First-principles data

According to r2SCAN, Bi15V16SbO64 (space group I-4m2) has a density of 6.18 g/cm³, an energy above competing phases of 7 meV/atom and a cohesive energy of 5.16 eV/atom.